Computed values

## (110) facet of CuCl, reaction Cu* + Cl* + 2 SMe2(g) → Cu vacancy + CuCl(SMe2)2(g) at a top Cu atom (originally bonded to 3 Cl), 1.60 nm² cell
r²SCAN+rVV10 results
remark: not checked against measurements; the whole slab distorted, so it may not be the real surface
ΔE_overall per atom removed: 0.24 eV

## ZrO₂ (bulk) in P21/c, etch reaction ZrO2(s) + 4 CH3SH(g) → Zr(SCH3)4(g) + 2 H2O(g)
RPBE//r²SCAN+rVV10 results
remark: only r2SCAN+rVV10 has a lab check's verdict
ΔE_overall per atom removed: 2.46 eV

## chlorinated m-HfO₂(-111) with 9.2 Cl/nm², reaction Hf* + 4 Cl* + 3 Hacnac(g) → Hf vacancy + HfCl(acnac)3(g) + 3 HCl(g) (acnac = 4-iminopent-2-en-2-olate) at a top Hf atom (originally bonded to 4 O and 3 Cl), 1.31 nm² cell
r²SCAN+rVV10 results
remark: this method missed its lab check on which materials etch; includes the strain of a crowded layer; may include a rearrangement of the surface
ΔE_overall per atom removed: 1.11 eV

## fluorinated bixbyite In2O3(111), with 3.4 F per nm², reaction In* + 3 F* + 2 CH3OH(g) → In vacancy + InF(OCH3)2(g) + 2 HF(g) at a top In atom (originally bonded to 3 O and 3 F), 1.78 nm² cell
RPBE//r²SCAN+rVV10 results
remark: r2SCAN+rVV10 missed its lab check on which materials etch
ΔE_overall per atom removed: 4.57 eV

## fluorinated rutile SnO2(110), with 9.3 F per nm², reaction Sn* + 4 F* + 4 HCOOH(g) → Sn vacancy + Sn(HCOO)4(g) + 4 HF(g) at a top Sn atom (originally bonded to 5 O and 1 F), 1.29 nm² cell
rev-vdW-DF2//r²SCAN+rVV10 results
remark: r2SCAN+rVV10 missed its lab check on which materials etch; sensitive to the slab's thickness
ΔE_overall per atom removed: 4.31 eV

## α-AlF₃(01-12) with one extra AlF₃ formula unit, reaction Al* + 3 F* + DME(g) → AlF3(DME)(g) (DME = 1,2-dimethoxyethane) at the added Al atom (originally bonded to 5 F), 1.92 nm² cell
ωB97M-V//r²SCAN+rVV10 results
remark: not checked against measurements
ΔE_overall per atom removed: 1.61 eV

## LiF (bulk) in Fm-3m, etch reaction LiF(s) + N2H4(g) → LiF(N2H4)(g)
r²SCAN+rVV10 results
ΔE_overall per atom removed: 1.97 eV

## clean rutile TiO₂(110) surface, reaction Ti* + 4 CH3SH(g) → Ti vacancy holding 4 H + Ti(SCH3)4(g) at a top Ti atom (originally bonded to 5 O), 1.15 nm² cell
r²SCAN+rVV10 results
remark: this method missed its lab check on which materials etch; sensitive to the slab's thickness
ΔE_overall per atom removed: 0.55 eV

## (111) facet of CaF₂, reaction Ca* + 2 F* + Zn(C2H5)2(g) → Ca vacancy + CaF(C2H5)(g) + ZnF(C2H5)(g) at a top Ca atom (originally bonded to 7 F), 1.52 nm² cell
RPBE//r²SCAN+rVV10 results
remark: r2SCAN+rVV10 missed its lab check on which materials etch
ΔE_overall per atom removed: 6.34 eV

## (001) facet of SnF₄, reaction Sn* + 4 F* + 4 CH3SH(g) → Sn vacancy + Sn(SCH3)4(g) + 4 HF(g) at a top Sn atom (originally bonded to 6 F), 1.65 nm² cell
rev-vdW-DF2//r²SCAN+rVV10 results
remark: r2SCAN+rVV10 missed its lab check on which materials etch
ΔE_overall per atom removed: 2.55 eV

## ZnF₂ (bulk) in P42/mnm, etch reaction ZnF2(s) + CH3COOH(g) → ZnF(CH3COO)(g) + HF(g)
RPBE//r²SCAN+rVV10 results
remark: only r2SCAN+rVV10 has a lab check's verdict
ΔE_overall per atom removed: 1.22 eV

## GaF₃ (bulk) in R-3c, etch reaction GaF3(s) + 2 Hdmae(g) → GaF(dmae)2(g) + 2 HF(g) (dmae = 2-dimethylaminoethoxide)
RPBE//r²SCAN+rVV10 results
remark: only r2SCAN+rVV10 has a lab check's verdict
ΔE_overall per atom removed: 0.71 eV

## (111) facet of CdF₂, reaction Cd* + 2 F* + 2 CO(g) → Cd vacancy + CdF2(CO)2(g) at a top Cd atom (originally bonded to 7 F), 1.50 nm² cell
r²SCAN+rVV10 results
remark: not checked against measurements
ΔE_overall per atom removed: 4.27 eV

## β-ZrF₄(100) with one extra ZrF₄ unit, reaction Zr* + 4 F* + 2 Htfac(g) → ZrF2(tfac)2(g) + 2 HF(g) (tfac = trifluoroacetylacetonate) at the added Zr atom (originally bonded to 6 F), 1.54 nm² cell
HSE06-D3(BJ)//r²SCAN+rVV10 results
remark: r2SCAN+rVV10 missed its lab check on which materials etch
ΔE_overall per atom removed: 1.27 eV

## bulk Al2O3 in R-3c, etch reaction 1/2 Al2O3(s) + 3 HCl(g) + N2H4(g) → AlCl3(N2H4)(g) + 1.5 H2O(g)
RPBE//r²SCAN+rVV10 results
remark: only r2SCAN+rVV10 has a lab check's verdict
ΔE_overall per atom removed: -0.88 eV